Simulation summary

r2SCAN with HSE06 band edges predicts that As on Al's site in Ga7AlAs8 (F-43m) (remark: further charges may be stable) has a unpaired electrons (charge +2) of 0.00, a unpaired electrons (charge +1) of 1 and a unpaired electrons (charge 0) of 0.00.
r2SCAN+rVV10 with HSE06 band edges gives V_Mo in ordered W0.5Mo0.5S2 (P-3m1) a unpaired electrons (charge 0) of 0.00, a unpaired electrons (charge -1) of 1 and a unpaired electrons (charge -2) of 0.00.
r2SCAN+rVV10 with HSE06 band edges predicts that Co on Mg's site in MgCd3Te4 (I-42m) has a unpaired electrons (charge 0) of 3 and a unpaired electrons (charge -1) of 2.
r2SCAN with HSE06 band edges gives S_F in NaVO2F2 (P2_1) (site 2a at 0.36 0.5 0.24) (remark: further charges may be stable) a unpaired electrons (charge +3) of 0.00, a unpaired electrons (charge +2) of 1, a unpaired electrons (charge +1) of 0.00, a unpaired electrons (charge 0) of 1 and a unpaired electrons (charge -1) of 0.00.
r2SCAN with HSE06 band edges predicts that F_O in ordered LiTa0.25Nb0.75O3 (R3) (site 9b at 0.01 0.38 0.47) (remark: further charges may be stable) has a unpaired electrons (charge +1) of 0.00 and a unpaired electrons (charge 0) of 1.
r2SCAN with HSE06 band edges predicts that Si_Sb in Ba2NdSbO6 (R-3) (remark: further charges may be stable) has a unpaired electrons (charge 0) of 1 and a unpaired electrons (charge -1) of 0.00.
r2SCAN+rVV10 with HSE06 band edges gives La_Ga in La3ZnGaSe7 (P6_3) a unpaired electrons (charge +1) of 1, a unpaired electrons (charge 0) of 0.00 and a unpaired electrons (charge -2) of 0.00.
r2SCAN with HSE06 band edges predicts that V_Ta in MgTa2Ir3Sb3 (Cc) (site 4a at 0.0 0.42 0.01) (remark: further charges may be stable) has a unpaired electrons (charge 0) of 1, a unpaired electrons (charge -1) of 0.00 and a unpaired electrons (charge -3) of 2.
r2SCAN with HSE06 band edges gives Nb on U's site in Ba2CaUO6 (C2/m) a unpaired electrons (charge +1) of 0.00, a unpaired electrons (charge 0) of 1 and a unpaired electrons (charge -1) of 0.00.
r2SCAN+rVV10 with HSE06 band edges predicts that Al_Si in Ge2SiS4 (P2_1/c) has a unpaired electrons (charge +1) of 0.00, a unpaired electrons (charge 0) of 1 and a unpaired electrons (charge -1) of 0.00.
r2SCAN with HSE06 band edges predicts that Ba_La in Ba4La3F17 (P1) (site 1a at 0.34 0.21 0.91) (remark: further charges may be stable) has a unpaired electrons (charge 0) of 1 and a unpaired electrons (charge -1) of 0.00.
r2SCAN with HSE06 band edges predicts that Ca_Ga in CaGa2Se4 (Fddd) (site 32h at 0.08 0.3 0.25) (remark: further charges may be stable) has a unpaired electrons (charge 0) of 1 and a unpaired electrons (charge -1) of 0.00.
r2SCAN+rVV10 with HSE06 band edges gives F_S in ordered MoSe1.5S0.5 (P3m1) a unpaired electrons (charge +1) of 0.00 and a unpaired electrons (charge 0) of 1.
r2SCAN with HSE06 band edges predicts that N on S's site in KCu4AsS4 (P21) (site 2a at 0.04 0.44 0.6) has a unpaired electrons (charge 0) of 1 and a unpaired electrons (charge -1) of 0.00.
r2SCAN with HSE06 band edges predicts that Mg_Y in perovskite YGaO3 (Pnma) has a unpaired electrons (charge +2) of 1, a unpaired electrons (charge +1) of 0.00, a unpaired electrons (charge 0) of 1 and a unpaired electrons (charge -1) of 0.00.
r2SCAN with HSE06 band edges gives F_O in Ge(SeO3)2 (P2_1/c) (site 4e at 0.29 0.71 0.59) a unpaired electrons (charge +1) of 0.00, a unpaired electrons (charge 0) of 1 and a unpaired electrons (charge -1) of 0.00.
r2SCAN with HSE06 band edges gives N_O in BaWO4 (P2_1/c) (site 4e at 0.22 0.73 0.55) a unpaired electrons (charge +3) of 0.00, a unpaired electrons (charge +2) of 1, a unpaired electrons (charge +1) of 0.00, a unpaired electrons (charge 0) of 1 and a unpaired electrons (charge -1) of 0.00.
r2SCAN with HSE06 band edges predicts that Ga_Si in LiGaSi2O6 (C2/c) (remark: The perfect crystal gains by a distortion that a defect or a carrier set off in another calculation, so it is probably unstable at 0 K, and these numbers are for the undistorted form) has a unpaired electrons (charge +2) of 1, a unpaired electrons (charge +1) of 0.00, a unpaired electrons (charge 0) of 1 and a unpaired electrons (charge -1) of 0.00.
r2SCAN+rVV10 with HSE06 band edges predicts that interstitial Te in Zn2TeSe (P-4m2) has a unpaired electrons (charge +1) of 1 and a unpaired electrons (charge 0) of 0.00.
r2SCAN+rVV10 with HSE06 band edges gives Mn on Cd's site in CaAl2Si2-type BaCd2As2 (P-3m1) a unpaired electrons (charge 0) of 5.
r2SCAN with HSE06 band edges predicts that V_Sr in Sr2Sc2(B2O5)(BO3)2 (P-1) (remark: further charges may be stable) has a unpaired electrons (charge -1) of 1 and a unpaired electrons (charge -2) of 0.00.
r2SCAN with HSE06 band edges predicts that Ta_Sr in cubic SrTiO3 (Pm-3m) (remark: further charges may be stable; The perfect crystal gains by a distortion that a defect or a carrier set off in another calculation, so it is probably unstable at 0 K, and these numbers are for the undistorted form) has a unpaired electrons (charge +3) of 0.00 and a unpaired electrons (charge +2) of 1.
r2SCAN with HSE06 band edges gives V_N in Li2CN2 (I4/mmm) a unpaired electrons (charge +1) of 0.00, a unpaired electrons (charge 0) of 1 and a unpaired electrons (charge -1) of 2.
r2SCAN with HSE06 band edges predicts that N_O in Sn(SeO3)2 (P2_1/c) (site 4e at 0.35 0.65 0.58) has a unpaired electrons (charge +3) of 0.00, a unpaired electrons (charge +2) of 1, a unpaired electrons (charge +1) of 0.00, a unpaired electrons (charge 0) of 1 and a unpaired electrons (charge -1) of 0.00.